{"compound": "CsFe2As2", "space_group": "I4/mmm", "method": "GGA-PBEsol", "density of electronic states g(E) within roughly 0.2 eV on either side of the Fermi level [states/eV per atom]": 0.821, "electron spin polarization in an energy window around EF [%]": -65.47, "polycrystalline shear modulus in the Voigt-Reuss-Hill approximation [GPa]": 30.07, "Young's modulus (Voigt–Reuss–Hill average) [GPa]": 75.66, "elastic stiffness constant C11 [GPa]": 86.17, "elastic stiffness constant C12 [GPa]": 42.14}
{"compound": "MgCd2SnSe4", "space_group": "Imm2, no. 44", "method": "vdW-DF", "density of electronic states g(E) within roughly 0.2 eV on either side of the Fermi level [states/eV per atom]": 0.106}
{"compound": "ScPt2Ge", "space_group": "Cmcm", "method": "GGA-PBEsol", "density of electronic states g(E) within roughly 0.2 eV on either side of the Fermi level [states/eV per atom]": 0.284}
{"compound": "Hf2Nb2WC5", "space_group": "R3m, no. 160", "method": "rev-vdW-DF2", "density of electronic states g(E) within roughly 0.2 eV on either side of the Fermi level [states/eV per atom]": 0.269}
{"compound": "Sr2IrAl2", "space_group": "C2/m, no. 12", "system": "with the lattice vectors of Sr2IrGa2", "method": "GAM", "density of electronic states g(E) within roughly 0.2 eV on either side of the Fermi level [states/eV per atom]": 0.663}
{"compound": "Y2CoPd3", "space_group": "R-3m", "method": "HSE", "density of electronic states g(E) within roughly 0.2 eV on either side of the Fermi level [states/eV per atom]": 0.546, "electron spin polarization in an energy window around EF [%]": -36.68, "largest atomic spin magnetic moment [μ_B]": 2.200}
{"compound": "HfTi4C5", "space_group": "R-3m, no. 166", "method": "HSE", "density of electronic states g(E) within roughly 0.2 eV on either side of the Fermi level [states/eV per atom]": 0.097}
{"compound": "Os4FeGa5", "space_group": "P4/mmm", "system": "-1.6% biaxial strain in the (110) plane", "method": "r²SCAN-L", "density of electronic states g(E) within roughly 0.2 eV on either side of the Fermi level [states/eV per atom]": 0.766, "electron spin polarization in an energy window around EF [%]": -17.05, "largest atomic spin magnetic moment [μ_B]": 1.643}